DFT results

HISS + transition-state theory with a kT/h prefactor run on O vacancy near the interface of nitrided SiO2 on Si(001), 5.0 Å into the amorphous SiO2 from interface 1, total charge 0, reaction: Si-Si + H2 → Si-H + H-Si (remark: one path at one site in one model; not checked against measurements) finished: lg(k_f/s⁻¹), ZPE-corrected, at 125 °C = -20.0, lg(k_f/s⁻¹), ZPE-corrected, at 400 °C = -6.3, log10(k_rev/s⁻¹) with zero-point energy correction at 125 °C = -17.6, log10(k_rev/s⁻¹) with zero-point energy correction at 400 °C = -4.9
HISS + transition-state theory with a kT/h prefactor run on a regular C-C bond near the interface of SiO2 on the polar faces of 4H-SiC (model 4), 1.1 Å into the 4H-SiC from interface 1, the Si face, (0001), of 4H-SiC against SiO2, total charge +1, reaction: among the atoms of C-H-C, a step that breaks C-H and forms C-C and O-H (remark: one path at one site in one model; a more direct path may be much lower; not checked against measurements) finished: lg(k_f/s⁻¹), ZPE-corrected, at 125 °C = -6.2, lg(k_f/s⁻¹), ZPE-corrected, at 400 °C = 1.8